Formula  System  Method  Remark  Result
oxygen vacancy with incorporated sulfur near the interface between amorphous Al₂O₃ and the amorphous InGa₃Zn₂O₈ beneath it  0.3 Å into the amorphous InGa3Zn2O8 from interface 1  HSE06  one site in one model; this method missed its lab check  isotropic 33S hyperfine parameter at the most spin-polarized atom in charge state +3 16.7 MHz
oxygen vacancy with incorporated sulfur near the interface between amorphous Al₂O₃ and the amorphous InGaZnO₄ beneath it  1.2 Å into the amorphous Al2O3 from interface 1  HSE06  one site in one model; this method missed its lab check  isotropic 33S hyperfine parameter at the most spin-polarized atom in charge state +1 29.1 MHz
oxygen vacancy with incorporated sulfur near the interface between amorphous HfO₂ and the amorphous InGa₃Zn₂O₈ beneath it  0.2 Å into the amorphous HfO2 from interface 1  HSE06  one site in one model; its depth differs with its charge; this method missed its lab check  isotropic 33S hyperfine parameter at the most spin-polarized atom in charge state +3 18.5 MHz